Calculated properties

We ran GGA-PBEsol on ordered In₀.₂Ga₀.₈P₀.₂Sb₀.₈ [I4̄] (fixed InAl₄PSb₄ cell) (remark: doubtful: the gap is so narrow that the bands may be crossed or inverted) and found that its calculated minimum direct band gap is 0.046 eV.

We ran HSE06@PBE on defect chalcopyrite CdAl₂Te₄ [I4̄] and found that its calculated minimum direct band gap is 2.473 eV.

When MgIn₂PbCl₆ [R3] is calculated with DFT-LDA, the calculated minimum direct band gap is 3.049 eV.

When zircon-type YVO₄ (under an applied pressure of 1.5 GPa) is calculated with DD-r2SCANH, the calculated minimum direct band gap is 5.342 eV. In the lab, YVO4 (I41/amd) at ambient pressure shows a band gap of 3.5 eV.

We ran HSE on CsCuSe [Cmcm] (+1.2% uniaxial strain along [100]) and found that its calculated minimum direct band gap is 2.755 eV, its energy relative to the unstrained structure is 0.268 meV per atom and its σ_uniaxial (tensile > 0) is 0.191 GPa.

We ran mBEEF on ordered Sc₀.₅Al₀.₅N [I4₁/amd] ((110) biaxial strain, ε = -3%) and found that its calculated minimum direct band gap is 1.277 eV.

When CsLi2P [R-3m] is calculated with DFT-LDA, the calculated minimum direct band gap is 0.383 eV.

When SrAu2SiSSe3 [P1] (on the lattice of SrAg2SiSSe3) is calculated with HSE, the calculated minimum direct band gap is 1.055 eV.

We ran DD-r2SCANH on ordered Ba₀.₅Ca₀.₅I₀.₂₅Br₁.₇₅ [Cm] and found that its calculated minimum direct band gap is 6.418 eV.

When chalcopyrite Ga₀.₅Al₀.₅N is calculated with PBEsol+D3(BJ), the calculated minimum direct band gap is 2.949 eV.

When PbGe₃Si₆ [Imm2] is calculated with HSE, the calculated minimum direct band gap is 0.338 eV.

When Na₂YBiTe₄ [P2/m] ((100) biaxial strain, ε = +2%) is calculated with HSE, the calculated minimum direct band gap is 1.982 eV.